First-principles data

Within r²SCAN0, Ca4PrO(BO3)3 (Cm) (remark: of the electrons alone, at long wavelengths) is found to have an index of refraction of 1.68 and a birefringence magnitude of 0.0284.